Calculated properties

We ran ωB97M-V//PBE0-D3(BJ) on the gas-phase reaction SeHCl → SeCl + H and found that its bond dissociation enthalpy at 298 K is 294.9 kJ/mol, its Gibbs energy of reaction at 298 K and 1 bar is 266 kJ/mol, its Gibbs energy of reaction at 500 K and 1 bar is 246 kJ/mol and its Gibbs energy of reaction at 700 K and 1 bar is 225 kJ/mol.